r2SCAN meta-GGA gives CaAg4P2 in R-3m a Ca 3d projected DOS at the Fermi level (states/eV per Ca atom) of 0.096, an Ag 4d projected DOS at the Fermi level (states/eV per Ag atom) of 0.015 and a P 3p projected DOS at the Fermi level (states/eV per P atom) of 0.11.
r2SCAN meta-GGA gives GaAl14Si in Amm2 a Ga 4s projected DOS at the Fermi level (states/eV per Ga atom) of 0.099, a Ga 4p projected DOS at the Fermi level (states/eV per Ga atom) of 0.22, an Al 3p projected DOS at the Fermi level (states/eV per Al atom) of 0.23 and a Si 3p projected DOS at the Fermi level (states/eV per Si atom) of 0.24.
r2SCAN meta-GGA gives Cr2Pt9Ge in P4/mmm a Cr 3d projected DOS at the Fermi level (states/eV per Cr atom) of 1.51, a Pt 5d projected DOS at the Fermi level (states/eV per Pt atom) of 0.97, a Ge 4s projected DOS at the Fermi level (states/eV per Ge atom) of 0.057 and a Ge 4p projected DOS at the Fermi level (states/eV per Ge atom) of 0.16.
r2SCAN meta-GGA predicts that Mn4Pd3Au8 in P4/mmm has a Mn 3d projected DOS at the Fermi level (states/eV per Mn atom) of 0.24, a Pd 4d projected DOS at the Fermi level (states/eV per Pd atom) of 0.16 and an Au 5d projected DOS at the Fermi level (states/eV per Au atom) of 0.063.
r2SCAN meta-GGA gives Ta6ReTc in I4/mmm a Ta 5d projected DOS at the Fermi level (states/eV per Ta atom) of 0.51, a Re 5d projected DOS at the Fermi level (states/eV per Re atom) of 0.27 and a Tc 4d projected DOS at the Fermi level (states/eV per Tc atom) of 0.28.
r2SCAN meta-GGA gives Cu2MnAlSe4 in I-4 a Cu 3d projected DOS at the Fermi level (states/eV per Cu atom) of 0.56, a Mn 3d projected DOS at the Fermi level (states/eV per Mn atom) of 0.22, an Al 3p projected DOS at the Fermi level (states/eV per Al atom) of 0.032 and a Se 4p projected DOS at the Fermi level (states/eV per Se atom) of 0.43.
r2SCAN meta-GGA predicts that YbZrAs2 in R-3m has an Yb 5d projected DOS at the Fermi level (states/eV per Yb atom) of 0.088, an Yb 4f projected DOS at the Fermi level (states/eV per Yb atom) of 0.99, a Zr 4d projected DOS at the Fermi level (states/eV per Zr atom) of 0.21, an As 4s projected DOS at the Fermi level (states/eV per As atom) of 0.001 and an As 4p projected DOS at the Fermi level (states/eV per As atom) of 0.12.
r2SCAN meta-GGA gives BaPdGe2 in Cmcm a Ba 5d projected DOS at the Fermi level (states/eV per Ba atom) of 0.52, a Pd 4d projected DOS at the Fermi level (states/eV per Pd atom) of 0.36, a Ge 4s projected DOS at the Fermi level (states/eV per Ge atom) of 0.061 and a Ge 4p projected DOS at the Fermi level (states/eV per Ge atom) of 0.58.
r2SCAN meta-GGA gives Sr2IrZn2 in C2/m a Sr 4d projected DOS at the Fermi level (states/eV per Sr atom) of 0.48, an Ir 5d projected DOS at the Fermi level (states/eV per Ir atom) of 0.37 and a Zn 3d projected DOS at the Fermi level (states/eV per Zn atom) of 0.009.
r2SCAN meta-GGA gives LaAgSn2 in P4/nmm a La 5d projected DOS at the Fermi level (states/eV per La atom) of 0.62, a La 4f projected DOS at the Fermi level (states/eV per La atom) of 0.088, an Ag 4d projected DOS at the Fermi level (states/eV per Ag atom) of 0.065, a Sn 5s projected DOS at the Fermi level (states/eV per Sn atom) of 0.028 and a Sn 5p projected DOS at the Fermi level (states/eV per Sn atom) of 0.47.
r2SCAN+rVV10 gives La2YScTe4 in P2/m a La 5d projected DOS at the Fermi level (states/eV per La atom) of 0.93, a La 4f projected DOS at the Fermi level (states/eV per La atom) of 0.24, an Y 4d projected DOS at the Fermi level (states/eV per Y atom) of 0.78, a Sc 3d projected DOS at the Fermi level (states/eV per Sc atom) of 1.35, a Te 5s projected DOS at the Fermi level (states/eV per Te atom) of 0.006 and a Te 5p projected DOS at the Fermi level (states/eV per Te atom) of 0.073.
r2SCAN meta-GGA gives YScCu2Ga2 in P-3m1 an Y 4d projected DOS at the Fermi level (states/eV per Y atom) of 0.63, a Sc 3d projected DOS at the Fermi level (states/eV per Sc atom) of 0.46, a Cu 3d projected DOS at the Fermi level (states/eV per Cu atom) of 0.099, a Ga 4s projected DOS at the Fermi level (states/eV per Ga atom) of 0.012 and a Ga 4p projected DOS at the Fermi level (states/eV per Ga atom) of 0.34.
r2SCAN meta-GGA predicts that V3PtC in Imma has a V 3d projected DOS at the Fermi level (states/eV per V atom) of 0.47, a Pt 5d projected DOS at the Fermi level (states/eV per Pt atom) of 0.17 and a C 2p projected DOS at the Fermi level (states/eV per C atom) of 0.031.
r2SCAN+rVV10 gives CsYInSe3 in P21/m an Y 4d projected DOS at the Fermi level (states/eV per Y atom) of 0.031, an In 5s projected DOS at the Fermi level (states/eV per In atom) of 0.19, an In 5p projected DOS at the Fermi level (states/eV per In atom) of 0.23 and a Se 4p projected DOS at the Fermi level (states/eV per Se atom) of 0.21.
r2SCAN meta-GGA gives CoFeTi4S8 in P-1 a Co 3d projected DOS at the Fermi level (states/eV per Co atom) of 0.33, a Fe 3d projected DOS at the Fermi level (states/eV per Fe atom) of 0.47, a Ti 3d projected DOS at the Fermi level (states/eV per Ti atom) of 0.97 and a S 3p projected DOS at the Fermi level (states/eV per S atom) of 0.078.
r2SCAN meta-GGA gives Ba2Cu2Zn15 in R-3m a Ba 5d projected DOS at the Fermi level (states/eV per Ba atom) of 1.00, a Cu 3d projected DOS at the Fermi level (states/eV per Cu atom) of 0.082 and a Zn 3d projected DOS at the Fermi level (states/eV per Zn atom) of 0.008.
r2SCAN meta-GGA gives BaMg6In2 in P4/mmm a Ba 5d projected DOS at the Fermi level (states/eV per Ba atom) of 0.51, an In 5s projected DOS at the Fermi level (states/eV per In atom) of 0.073 and an In 5p projected DOS at the Fermi level (states/eV per In atom) of 0.54.
r2SCAN meta-GGA gives Zr2CoGa3 in Cm a Zr 4d projected DOS at the Fermi level (states/eV per Zr atom) of 0.70, a Co 3d projected DOS at the Fermi level (states/eV per Co atom) of 0.80, a Ga 4s projected DOS at the Fermi level (states/eV per Ga atom) of 0.015 and a Ga 4p projected DOS at the Fermi level (states/eV per Ga atom) of 0.16.
r2SCAN meta-GGA predicts that YRuSn2 in Cmcm has an Y 4d projected DOS at the Fermi level (states/eV per Y atom) of 0.42, a Ru 4d projected DOS at the Fermi level (states/eV per Ru atom) of 0.57, a Sn 5s projected DOS at the Fermi level (states/eV per Sn atom) of 0.019 and a Sn 5p projected DOS at the Fermi level (states/eV per Sn atom) of 0.19.
r2SCAN meta-GGA gives Ba2PtCu3Sb4 in P-4m2 a Ba 5d projected DOS at the Fermi level (states/eV per Ba atom) of 0.29, a Pt 5d projected DOS at the Fermi level (states/eV per Pt atom) of 0.50, a Cu 3d projected DOS at the Fermi level (states/eV per Cu atom) of 0.13, a Sb 5s projected DOS at the Fermi level (states/eV per Sb atom) of 0.037 and a Sb 5p projected DOS at the Fermi level (states/eV per Sb atom) of 0.50.
r2SCAN meta-GGA gives Y3Ir6P5 in Pmmn an Y 4d projected DOS at the Fermi level (states/eV per Y atom) of 0.43, an Ir 5d projected DOS at the Fermi level (states/eV per Ir atom) of 0.33 and a P 3p projected DOS at the Fermi level (states/eV per P atom) of 0.19.
r2SCAN meta-GGA predicts that Ba2Co2P2N in C2/m has a Ba 5d projected DOS at the Fermi level (states/eV per Ba atom) of 0.091, a Co 3d projected DOS at the Fermi level (states/eV per Co atom) of 0.32, a P 3p projected DOS at the Fermi level (states/eV per P atom) of 0.17 and a N 2p projected DOS at the Fermi level (states/eV per N atom) of 0.10.
r2SCAN+rVV10 gives SrLaI4 in C2/c a Sr 4d projected DOS at the Fermi level (states/eV per Sr atom) of 0.00, a La 5d projected DOS at the Fermi level (states/eV per La atom) of 0.008, a La 4f projected DOS at the Fermi level (states/eV per La atom) of 0.005 and an I 5p projected DOS at the Fermi level (states/eV per I atom) of 0.00.
r2SCAN meta-GGA predicts that Nb2Fe3Al in P63/mmc has a Nb 4d projected DOS at the Fermi level (states/eV per Nb atom) of 1.20, a Fe 3d projected DOS at the Fermi level (states/eV per Fe atom) of 0.69 and an Al 3p projected DOS at the Fermi level (states/eV per Al atom) of 0.25.